Computed values

chlorine-terminated silicon (100) (2×1, one chlorine per dimer atom) compared to amorphous SiO₂ with 4.1 OH groups per square nanometer, initial uptake of methylsilane with no inhibitor, precursor pressure of 10 Pa
functional: transition-state theory on HSE06-D3(BJ)//r2SCAN+rVV10 (no better than guessing on published processes)
remark: r2SCAN+rVV10 missed its lab check on sticking probabilities; first steps on ideal surfaces, not a film's selectivity; one patch of a glass that a learned potential made; the limits are for a further step that takes 1 s or no time; the slab has a lower form; this approach missed its lab check on selectivity; uptake on Cl-terminated Si may be too high
lower limit of log₁₀[r_uptake(Cl-terminated Si)/r_uptake(SiO₂)] at 400 °C: -10.8
lower limit of log₁₀[r_uptake(Cl-terminated Si)/r_uptake(SiO₂)] at 500 °C: -11.1
lower limit of log₁₀[r_uptake(Cl-terminated Si)/r_uptake(SiO₂)] at 600 °C: -11.3
upper bound of log₁₀ of the uptake rate on chlorine-terminated silicon relative to SiO₂ at 400 °C: -1.7
upper bound of log₁₀ of the uptake rate on chlorine-terminated silicon relative to SiO₂ at 500 °C: -1.4
upper bound of log₁₀ of the uptake rate on chlorine-terminated silicon relative to SiO₂ at 600 °C: -1.2